Relaxed structures from a DFT study of these cases:
- interstitial Ar in RhAl (Pm-3m)
- a neutral Al vacancy in RhAl (Pm-3m)
- Ar trapped at a vacancy of Al in RhAl (Pm-3m)
- a neutral Rh vacancy in RhAl (Pm-3m)
- Ar trapped at a vacancy of Rh in RhAl (Pm-3m)
- Ar migration by the interstitial mechanism in RhAl (Pm-3m)

They can include metastable forms, forms that only their symmetry keeps from distorting, and reference structures, such as a clean host or a free molecule. Many lattices were held, and may come from another functional. Learned potentials proposed many of the starting structures, and made any amorphous part.

A supercell (54 Al, 1 Ar and 54 Rh atoms), relaxed in r2SCAN:
109
Lattice="8.9405 0 8.9405 0 8.9405 8.9405 0 -8.9405 8.9405" pbc="T T T"
Rh 0.002 -2.985 2.991
Rh 2.978 0.001 3
Rh 0.003 2.986 2.99
Al 1.49 -1.487 4.488
Al 1.49 1.488 4.488
Rh 5.883 0 5.947
Rh 0.003 -2.98 5.958
Rh 2.983 -2.968 5.961
Rh 0.018 0.001 5.996
Rh 2.966 0 5.962
Rh 0.003 2.981 5.958
Rh 2.983 2.969 5.961
Al 1.48 -4.382 7.45
Al 1.492 -1.484 7.45
Al 4.453 -1.48 7.45
Al 1.492 1.485 7.45
Al 4.454 1.48 7.45
Al 1.48 4.382 7.45
Rh 0.003 -2.98 8.943
Rh 2.983 -2.968 8.939
Rh 5.949 -2.984 8.947
Rh 0.018 0.001 8.906
Rh 2.965 0 8.938
Rh 0.003 2.981 8.943
Rh 2.983 2.969 8.939
Rh 5.949 2.985 8.947
Rh 3.054 -5.896 9.015
Rh 5.88 0 8.954
Rh 3.055 5.899 9.015
Rh 8.676 0.001 9.384
Al 1.484 -4.468 10.433
Al 1.49 -1.487 10.413
Al 4.455 -1.485 10.435
Al 1.49 1.488 10.413
Al 4.455 1.486 10.435
Al 1.484 4.469 10.433
Al 1.5 -7.468 10.451
Al 4.487 -4.435 10.451
Al 7.36 -1.564 10.526
Al 7.359 1.565 10.526
Al 4.487 4.437 10.451
Al 1.499 7.47 10.451
Rh 2.976 -5.963 11.934
Rh 0.003 -2.985 11.91
Rh 2.976 -2.978 11.906
Rh 5.949 -2.993 11.948
Rh 2.978 0.001 11.9
Rh 5.946 0.001 11.949
Rh 0.003 2.986 11.91
Rh 2.976 2.979 11.906
Rh 5.949 2.994 11.948
Rh 2.976 5.964 11.934
Rh 8.934 0.001 12.065
Al 4.456 -7.455 13.406
Al 1.484 -4.473 13.407
Al 4.487 -4.506 13.39
Al 7.46 -4.47 13.413
Al 1.5 -1.472 13.39
Al 4.492 -1.485 13.404
Al 7.459 -1.493 13.441
Al 1.5 1.473 13.39
Al 4.492 1.486 13.404
Al 7.459 1.494 13.441
Al 1.484 4.474 13.407
Al 4.487 4.507 13.39
Al 7.459 4.471 13.412
Al 4.455 7.456 13.406
Rh 3.057 -3.045 14.824
Rh 3.056 3.046 14.824
Rh 5.95 -5.956 14.894
Rh 5.98 -2.991 14.905
Rh 3.117 0.001 14.852
Rh 6.022 0.001 14.912
Rh 5.98 2.992 14.905
Rh 5.949 5.957 14.893
Al 7.369 -7.451 16.391
Al 4.487 -4.487 16.391
Al 7.468 -4.483 16.391
Al 1.735 -1.977 16.387
Al 4.517 -1.489 16.39
Al 7.471 -1.496 16.391
Ar 0.849 -0.002 16.395
Al 4.517 1.491 16.39
Al 7.471 1.498 16.391
Al 1.735 1.975 16.387
Al 4.487 4.488 16.391
Al 7.468 4.484 16.391
Al 7.368 7.452 16.391
Rh 8.939 -5.976 17.887
Rh 5.979 -2.99 17.877
Rh 3.12 0.001 17.928
Rh 6.024 0.001 17.869
Rh 5.979 2.992 17.876
Rh 8.939 5.977 17.887
Al 7.459 -1.492 19.341
Al 7.459 1.494 19.341
Al 7.46 -4.469 19.369
Al 4.492 -1.484 19.377
Al 4.493 1.486 19.377
Al 7.46 4.47 19.369
Rh 8.934 0.001 20.718
Rh 5.95 -2.991 20.834
Rh 5.947 0.001 20.833
Rh 5.95 2.993 20.834
Al 7.362 -1.561 22.257
Al 7.362 1.562 22.257
Rh 8.682 0 23.4
Rh 8.939 -2.964 23.834
Rh 8.939 2.964 23.834

A supercell (53 Al, 1 Ar and 54 Rh atoms), relaxed in r2SCAN:
108
Lattice="8.9405 0 8.9405 0 8.9405 8.9405 0 -8.9405 8.9405" pbc="T T T"
Al 1.491 -1.51 4.471
Ar 1.49 1.49 4.47
Rh 0.001 -3.008 5.961
Rh 3.059 -0.079 6.045
Al 1.491 -4.474 7.446
Al 1.491 -1.491 7.451
Al 4.479 -1.498 7.459
Al 1.491 1.49 7.475
Al 4.472 1.49 7.451
Al 1.491 4.471 7.451
Rh 0.001 -5.96 8.91
Rh 0.001 -2.981 8.941
Rh 2.981 -2.981 8.941
Rh 5.961 -2.98 8.941
Rh 5.961 0 8.941
Rh 5.961 2.979 8.941
Rh 0.001 5.96 8.941
Rh 2.981 5.96 8.941
Rh 0.001 0 8.972
Rh 2.981 0 8.972
Rh 0.001 2.98 8.972
Rh 2.981 2.98 8.972
Al 1.491 -7.451 10.407
Al 1.491 -4.47 10.431
Al 4.479 -4.463 10.424
Al 1.491 -1.487 10.436
Al 4.469 -1.488 10.436
Al 7.443 -1.498 10.423
Al 1.491 1.49 10.441
Al 4.468 1.49 10.436
Al 7.45 1.49 10.431
Al 1.491 4.467 10.436
Al 4.469 4.468 10.436
Al 1.491 7.449 10.431
Rh 3.059 -5.882 11.837
Rh 8.862 -0.079 11.837
Rh 0.001 -2.953 11.921
Rh 2.981 -2.953 11.921
Rh 5.961 -2.98 11.923
Rh 0.006 0.006 11.928
Rh 2.975 0.006 11.928
Rh 5.933 0 11.921
Rh 0.006 2.974 11.928
Rh 2.975 2.974 11.928
Rh 5.933 2.98 11.921
Rh 0.001 5.933 11.921
Rh 2.981 5.933 11.921
Rh 5.961 5.96 11.923
Al 4.491 -7.45 13.411
Al 1.491 -4.45 13.411
Al 4.469 -4.472 13.411
Al 7.454 -4.473 13.411
Al 1.491 -1.483 13.411
Al 4.467 -1.487 13.411
Al 7.453 -1.488 13.411
Al 1.49 1.49 13.411
Al 4.464 1.49 13.411
Al 7.431 1.49 13.411
Al 1.491 4.463 13.411
Al 4.468 4.467 13.411
Al 7.453 4.468 13.411
Al 4.469 7.452 13.411
Rh 5.989 -5.96 14.901
Rh 0.001 -2.953 14.901
Rh 2.981 -2.953 14.901
Rh 5.961 -2.98 14.9
Rh 0.007 0.006 14.894
Rh 2.975 0.006 14.894
Rh 5.933 0 14.902
Rh 0.007 2.974 14.894
Rh 2.975 2.974 14.894
Rh 5.933 2.98 14.902
Rh 2.981 5.933 14.902
Rh 5.961 5.96 14.9
Rh 3.059 -5.882 14.985
Rh 8.862 -0.079 14.985
Rh 8.862 3.058 14.985
Al 7.454 -7.451 16.387
Al 4.479 -4.463 16.399
Al 7.453 -4.473 16.387
Al 1.491 -1.487 16.386
Al 4.468 -1.488 16.387
Al 7.443 -1.498 16.399
Al 1.491 1.49 16.381
Al 4.467 1.49 16.386
Al 7.45 1.49 16.392
Al 4.469 4.468 16.387
Al 7.443 4.478 16.399
Al 7.454 7.452 16.387
Rh 5.961 -2.98 17.882
Rh 0.001 0 17.85
Rh 2.981 0 17.85
Rh 5.961 0 17.882
Rh 2.981 2.98 17.85
Rh 5.961 2.979 17.882
Al 7.443 -4.463 19.364
Al 4.479 -1.498 19.364
Al 7.453 -1.488 19.377
Al 4.472 1.49 19.371
Al 7.454 1.49 19.376
Al 7.453 4.468 19.377
Rh 8.862 -5.882 20.778
Rh 3.059 -0.079 20.778
Rh 5.989 0 20.862
Rh 5.989 2.98 20.862
Al 7.454 -1.487 22.352
Al 7.458 1.49 22.352
Rh 5.989 0 23.842

A supercell (54 Al, 1 Ar and 53 Rh atoms), relaxed in r2SCAN:
108
Lattice="8.9405 0 8.9405 0 8.9405 8.9405 0 -8.9405 8.9405" pbc="T T T"
Rh 0.001 -2.98 2.981
Rh 2.981 0 2.981
Rh 0 2.982 2.982
Rh 0.001 0.001 3.052
Al 1.484 -1.484 4.481
Al 1.484 1.484 4.481
Rh 0 -5.959 5.959
Rh 0.001 -2.98 5.961
Rh 2.977 -2.976 5.965
Rh 0 0 6.006
Rh 2.981 0 5.961
Rh 5.96 0 5.959
Rh 0 2.981 5.961
Rh 2.977 2.977 5.965
Rh 0 5.96 5.959
Al 1.485 -4.459 7.456
Al 1.486 -1.485 7.454
Al 4.46 -1.484 7.456
Al 1.486 1.486 7.454
Al 4.459 1.485 7.456
Al 1.485 4.459 7.456
Rh 2.978 -5.962 8.94
Rh 0.001 -5.882 8.94
Rh 2.982 -2.981 8.941
Rh 5.963 -2.977 8.941
Rh 0 -2.934 8.941
Rh 0 0 8.941
Rh 2.935 0 8.94
Rh 5.882 0.001 8.94
Ar 8.939 -0.001 8.941
Rh 0 2.935 8.941
Rh 2.982 2.982 8.941
Rh 5.963 2.978 8.94
Rh 0.001 5.882 8.94
Rh 2.979 5.962 8.941
Al 1.485 -4.459 10.425
Al 4.471 -4.47 10.424
Al 1.486 -1.486 10.427
Al 4.46 -1.484 10.425
Al 1.486 1.486 10.427
Al 4.459 1.485 10.425
Al 1.485 4.459 10.425
Al 4.471 4.47 10.424
Al 1.545 -7.396 10.485
Al 7.395 -1.545 10.487
Al 7.396 1.546 10.486
Al 1.546 7.396 10.486
Rh 2.998 -5.942 11.939
Rh 0 -2.98 11.921
Rh 2.977 -2.976 11.916
Rh 5.942 -2.998 11.939
Rh 0 0 11.876
Rh 2.981 0 11.92
Rh 5.96 0 11.922
Rh 0 2.981 11.92
Rh 2.977 2.977 11.916
Rh 5.942 2.998 11.939
Rh 2.999 5.942 11.939
Al 4.471 -7.456 13.411
Al 1.485 -4.47 13.411
Al 4.47 -4.47 13.411
Al 7.457 -4.47 13.411
Al 1.484 -1.484 13.4
Al 4.471 -1.484 13.411
Al 7.457 -1.484 13.421
Al 1.484 1.484 13.4
Al 4.471 1.485 13.411
Al 7.457 1.484 13.421
Al 1.485 4.471 13.411
Al 4.47 4.47 13.411
Al 7.457 4.471 13.411
Al 4.471 7.456 13.411
Rh 0.001 0 14.829
Rh 5.943 -5.942 14.882
Rh 2.998 -2.998 14.882
Rh 5.965 -2.976 14.905
Rh 2.982 0 14.899
Rh 5.96 0 14.901
Rh 2.998 2.998 14.882
Rh 5.964 2.976 14.906
Rh 5.942 5.942 14.882
Al 7.396 -7.395 16.335
Al 1.545 -1.544 16.336
Al 1.545 1.544 16.336
Al 7.396 7.396 16.335
Al 4.471 -4.47 16.397
Al 7.456 -4.459 16.396
Al 4.482 -1.485 16.396
Al 7.455 -1.485 16.395
Al 4.482 1.485 16.396
Al 7.455 1.486 16.395
Al 4.471 4.471 16.397
Al 7.456 4.459 16.396
Rh 5.96 -2.981 17.881
Rh 3.058 0 17.881
Rh 6.006 0 17.881
Rh 5.96 2.982 17.881
Al 7.456 -4.459 19.366
Al 4.482 -1.485 19.366
Al 7.455 -1.486 19.367
Al 4.481 1.485 19.366
Al 7.455 1.486 19.367
Al 7.456 4.46 19.366
Rh 5.964 -2.976 20.856
Rh 5.96 0 20.861
Rh 5.964 2.977 20.856
Al 7.457 -1.484 22.341
Al 7.457 1.484 22.341
